Task: estimate the r2SCAN+rVV10 result for orthorhombic Ga4Pt2ZrHf (Amm2) (under 16 GPa).
Answer: density of electronic states g(E) within roughly 0.2 eV on either side of the Fermi level 0.297 states/eV per atom

Task: estimate the PET-MAD-S 1.6 (machine-learned potential) result for tetragonal Ga3CuAs2Se2 (P-4m2).
Answer: formation energy from the elements -0.5 eV atom⁻¹